Computed values

compound & space group & case & functional & remark & ³¹P HFC A$_{xx}$ (principal value of smallest magnitude) [MHz] & intermediate-magnitude principal value of the ³¹P hyperfine tensor [MHz] & largest-magnitude eigenvalue of A(³¹P) [MHz] \\
\hline
zinc-blende GaP & F-43m & Si on Ga's site next to a vacancy of Ga, charge -1, spin 1/2, about C1 symmetry, nucleus: P with 3 Ga at 2.32 to 2.34 Å, 3.6 Å from the atom with the most spin & HSE06 & the isotropic part lacks core polarization & 127 & 128 & 192 \\
zinc-blende InP & F-43m, #216 & antisite In on the P sublattice (InP), charge -1, spin 1/2, about Cs symmetry, nucleus: P with 4 In at 2.54 to 2.61 Å, 4.14 Å from the atom with the most spin, mean of 2 alike & HSE06 & the isotropic part lacks core polarization & 56.8 & 57.9 & 99.3 \\